DFT results

Crystal & Symmetry & Case & Theory & Result \\
\hline
AlBN$_2$ & No. 31 & (100)-plane biaxial strain: +1% & GGA-PBEsol & elastic strain energy 3.089 meV atom⁻¹; avg. in-plane stress (+ = tension) 6.234 GPa \\
tetragonal PbTiO3 & P4mm & -0.75% uniaxial strain along [110] & GGA-PBEsol & elastic strain energy 0.244 meV atom⁻¹; axial stress under uniaxial loading (tensile positive) -0.957 GPa \\